polar orthorhombic ZrO₂ (space group 29) with cation-site Al at 6.25% and compensating O vacancies on 1.56% of the O sublattice, σ = 0, Zr₃₀Al₂O₆₃ SQS (one configuration), monodomain, direction 1 = longest axis, direction 3 = +P defined from the fluorite structure; r2SCAN+rVV10 (remark: not checked against measurements; functionals disagree widely); piezoelectric constant e33 -1.41 C/m²
Sc3MgRu2 in P4/mmm; r2SCAN + SOC + Boltzmann transport (remark: the same calculation in r2SCAN missed its lab check); a-axis electron mean free path at 295 K, ρλ/ρph 9.87 nm; phonon-limited electron mean free path at 295 K along the c axis, calculated as ρλ divided by the phonon-limited resistivity 10.6 nm; λe along a (current-weighted, T = 295 K) 11.1 nm; current-weighted average electronic mean free path in the c direction at 295 K 11.5 nm
Al(N(CH3)2)(iPr-amd) adsorbed on Al/Ni-terminated NiAl(110), iPr-amd: N,N'-diisopropylacetamidinate; rev-vdW-DF2; Bader charge on the adsorbate (net) 0.36 e; ΔWF on adsorption, 1.64 nm² per adsorbate -1.21 eV; highest-frequency harmonic mode of the adsorbate 3065 cm⁻¹
monoclinic gallium(III) oxide, nitrogen dopant on an oxygen site complexed with a nitrogen dopant on an oxygen site, q = 0, 3-fold coordinated O site, host O–Ga bond lengths 1.84–1.94 Å; r2SCAN (remark: such values missed their lab check); average change in oxygen 1s binding energy from its perfect-crystal value for 4 atoms 2.7 Å from the defect center (initial-state approximation) -0.19 eV; average change in oxygen 1s binding energy from its perfect-crystal value for 4 atoms 3.6 Å from the defect center (initial-state approximation) 0.04 eV; O 1s initial-state CLS (binding-energy scale, perfect-crystal reference) of one atom at a distance of 3.9 Å from the defect centre 0.10 eV; average change in oxygen 1s binding energy from its perfect-crystal value for 2 atoms 5.1 Å from the defect center (initial-state approximation) -0.11 eV
gas-phase ion-pair formation e⁻ + SiPhCl3 → SiCl3⁻ + Ph⁺ + e⁻; B2GP-PLYP-D3(BJ)//ωB97X-D3(BJ) (remark: not checked against measurements); thermochemical onset at 0 K 9.74 eV
one N dopant at a first-layer Mo lattice site of the Mo(100) slab, N moves off-site on relaxation; rev-vdW-DF2 (remark: metastable, as the impurity lies lower away from the site); Δz of N from the topmost clean-surface atoms (positive outward) -1.08 Å; distance of N from the ideal lattice position 1.11 Å; N–Mo NN distance 2.09 Å; q_Bader(N) -1.35 e; maximal displacement magnitude among host atoms 0.44 Å
gas-phase reaction PH2(OtBu) → PH2(OH) + Me2C=CH2; ωB97M-V//PBE0-D3(BJ) (remark: not checked against measurements); enthalpy of activation at 298 K (one step) 224.4 kJ mol⁻¹; one-step Gibbs energy of the transition state relative to the reactants at 298 K and 1 bar 217 kJ mol⁻¹; one-step Gibbs energy of the transition state relative to the reactants at 500 K and 1 bar 212 kJ mol⁻¹; one-step Gibbs energy of the transition state relative to the reactants at 700 K and 1 bar 208 kJ mol⁻¹
unsupported ultrathin film of rutile-phase TiO₂ (P42/mnm) consisting of 4 cation planes parallel to (110), 2×1 surface supercell (38 Å²), each surface carrying 2 substitutional NH on O sites; r2SCAN+rVV10 (remark: the same calculation in HSE06 missed its lab check; sensitive to the arrangement of H; the k-mesh can miss a band edge); ionization energy from the bulk VBM averaged over both surfaces 5.84 eV